| formula | system | theory | remark | relative energy of the initial state (zero: separated neutral site and H2 gas molecule) [eV] | E_TS relative to neutral site + H2(g) [eV] | ΔE_FS vs. neutral site + H2(g) [eV] |
|---|---|---|---|---|---|---|
| O-vacancy defect near the interface of an amorphous SiO2 film on amorphous InGaZnO4 (model #2) | 1.8 Å into the amorphous SiO2 from interface 1, total charge 0, reaction: Si-Si + H2 → Si-H + H-Si | HSE06 hybrid DFT | one path at one site in one model; may include a change elsewhere in the stack; not checked against measurements | 0.17 | 1.78 | -1.63 |